- In3Ga3P2Sb4 (Cm), lead on the indium site (site 1 of 3), 1 in 9: DFT (LDA) (remark: doubtful: it includes the strain energy of another functional's geometry) energy of substitution 0.7 eV
- YHfIr2 (P4/mmm), niobium on the hafnium site, 1 in 8: vdW-DF (remark: doubtful: it includes the strain energy of another functional's geometry) energy of substitution 1.5 eV
- MoAl4 (Cm), tin on the aluminum site (site 6 of 7), 1 in 24: GAM (remark: doubtful: this method may have relaxed the cell to another structure than the given one) energy of substitution 0.3 eV
- Mn2CoB2 (Cmmm), aluminum on the cobalt site, 1 in 6: DFT (r2SCAN) energy of substitution 0.1 eV
- Ti3Ta4NbC4 (P3m1), hafnium on the niobium site, 1 in 4: DFT (r2SCAN) energy of substitution 0.0 eV
- alpha-PbO2-type SnO2 (Pbcn), phosphorus on the oxygen site, 1 in 16: DFT (LDA) (remark: doubtful: it includes the strain energy of another functional's geometry) energy of substitution 5.4 eV
- Ti3TaAl4 (P4/mmm), silicon on the aluminum site (next to 4 Al and 8 Ti), 1 in 16: PET-OMAD-S (machine-learned potential) energy of substitution -0.6 eV
- AgTaS3 (Cmcm), platinum on the silver site, 1 in 6: DFT-PBEsol energy of substitution 0.9 eV